Task: estimate the transition-state theory on rev-vdW-DF2//r2SCAN+rVV10 result for the reaction SiHCl3(g) → SiHCl2* + Cl* (dissociative adsorption) at two top atoms that surface each other across a trough (bare Si and bare Si) on otherwise H-covered Si(110) (1.25 nm² cell) (remark: r2SCAN+rVV10 missed its lab check on barriers).
Answer: log10 of the rate constant of crossing the barrier in s⁻¹ (from the adsorbed state, 800 °C) 11.3